First-principles data

Within r²SCAN+U, CuNiTeO6 (P42nm) is found to have a total DOS at the Fermi energy calculated with SOC of 0.07 per eV per atom.

Ga₂Pt₉Ti (P4/mmm, No. 123) was studied in DFT (r2SCAN), where its total DOS at the Fermi energy calculated with SOC equals 0.55 per eV per atom.

Pd₅Pt₅V (P1, No. 1) was studied in DFT (r2SCAN), where its total DOS at the Fermi energy calculated with SOC equals 1.01 per eV per atom.

Within DFT (r2SCAN), AuBPt₃ (C2/m, No. 12) is found to have a total DOS at the Fermi energy calculated with SOC of 0.34 per eV per atom.

BInIr₃ (R3̄m, No. 166) was studied in DFT (r2SCAN), where its total DOS at the Fermi energy calculated with SOC equals 0.59 per eV per atom.

Within DFT (r2SCAN), Ba₂EuO₆U (P2₁/c, No. 14) is found to have a total DOS at the Fermi energy calculated with SOC of 1.08 per eV per atom.

Within r²SCAN+rVV10, AgK₂S₈Sn₃ (R3m, No. 160) is found to have a total DOS at the Fermi energy calculated with SOC of 0.14 per eV per atom.

Within DFT (r2SCAN), Ni₂Sn₂Sr (P4/nmm, No. 129) is found to have a total DOS at the Fermi energy calculated with SOC of 0.57 per eV per atom.

Within DFT (r2SCAN), Pt₆VZr (P4/mmm, No. 123) is found to have a total DOS at the Fermi energy calculated with SOC of 0.47 per eV per atom and a cohesive energy Ec including the spin-orbit interaction of 5.91 eV/atom.

Within DFT (r2SCAN), GaHf₃Sb₂Zr₃ (P6̄2m, No. 189) is found to have a total DOS at the Fermi energy calculated with SOC of 0.31 per eV per atom.

Fe₄Hf₂Si₄Zr (Immm, No. 71) was studied in DFT (r2SCAN), where its total DOS at the Fermi energy calculated with SOC equals 0.44 per eV per atom and its cohesive energy Ec including the spin-orbit interaction equals 5.57 eV/atom.

Within DFT (r2SCAN), Rh₉Sn₂Ta (P4/mmm, No. 123) is found to have a total DOS at the Fermi energy calculated with SOC of 0.68 per eV per atom.

PdSc₂Sn (P2₁/m, No. 11) was studied in DFT (r2SCAN), where its total DOS at the Fermi energy calculated with SOC equals 0.29 per eV per atom.

FeGa₂MnPt₄ (P4/mmm, No. 123) was studied in DFT (r2SCAN), where its total DOS at the Fermi energy calculated with SOC equals 0.39 per eV per atom.

Ga₂Rh₅Sb (Pbam, No. 55) was studied in DFT (r2SCAN), where its total DOS at the Fermi energy calculated with SOC equals 0.74 per eV per atom.

Ag4Au2In (C2/m) was studied in DFT (r2SCAN), where its total DOS at the Fermi energy calculated with SOC equals 0.31 per eV per atom.

La3Rh4Sn2 (C2/m) was studied in DFT (r2SCAN), where its total DOS at the Fermi energy calculated with SOC equals 0.51 per eV per atom.

Au₂In₃Y (Pmc2₁, No. 26) was studied in DFT (r2SCAN), where its total DOS at the Fermi energy calculated with SOC equals 0.37 per eV per atom.

Pd₂Pt₄Rh₃ (C2/m, No. 12) was studied in DFT (r2SCAN), where its total DOS at the Fermi energy calculated with SOC equals 1.15 per eV per atom.

Within r²SCAN+rVV10, RbAm2Cl8 (C2/m) is found to have a total DOS at the Fermi energy calculated with SOC of 0.78 per eV per atom.

Within DFT (r2SCAN), Pd₆Pt₂V₃ (P1̄, No. 2) is found to have a total DOS at the Fermi energy calculated with SOC of 0.86 per eV per atom.

MnCo3Pt12 (P4/mmm) was studied in DFT (r2SCAN), where its total DOS at the Fermi energy calculated with SOC equals 0.83 per eV per atom and its cohesive energy Ec including the spin-orbit interaction equals 5.14 eV/atom.

Within DFT (r2SCAN), PdPt2Cu5 (I4/mmm) is found to have a total DOS at the Fermi energy calculated with SOC of 0.30 per eV per atom.

Within DFT (r2SCAN), WMnFe (Imma) is found to have a total DOS at the Fermi energy calculated with SOC of 0.85 per eV per atom and a cohesive energy Ec including the spin-orbit interaction of 5.00 eV/atom.

Within DFT (r2SCAN), P₂S₃SbSc₆ (C2/m, No. 12) is found to have a total DOS at the Fermi energy calculated with SOC of 0.37 per eV per atom.

buckhornite (AuBiPb₂S₃Te₂) was studied in r²SCAN+rVV10, where its total DOS at the Fermi energy calculated with SOC equals 0.08 per eV per atom.

Within DFT (r2SCAN), AlAuPr (Pnma, No. 62) is found to have a total DOS at the Fermi energy calculated with SOC of 0.75 per eV per atom.

Within DFT (r2SCAN), BiMg₁₄Zn (Amm2, No. 38) is found to have a total DOS at the Fermi energy calculated with SOC of 0.37 per eV per atom.

MgPd4Sb (C2/m) was studied in DFT (r2SCAN), where its total DOS at the Fermi energy calculated with SOC equals 0.44 per eV per atom.

Ir₃MnSi₄Y₂ (P4̄m2, No. 115) was studied in DFT (r2SCAN), where its total DOS at the Fermi energy calculated with SOC equals 0.52 per eV per atom and its cohesive energy Ec including the spin-orbit interaction equals 5.92 eV/atom.

TaNi6Sn (P4/mmm) was studied in DFT (r2SCAN), where its total DOS at the Fermi energy calculated with SOC equals 0.51 per eV per atom.

Within DFT (r2SCAN), Ir₃PdSb₄Sr₂ (P4̄m2, No. 115) is found to have a total DOS at the Fermi energy calculated with SOC of 0.47 per eV per atom.